Q: What does r2SCAN, from the Fermi surface give for LiIrBe2 in Fm-3m?
A: The mean plasma frequency is 8.09 eV.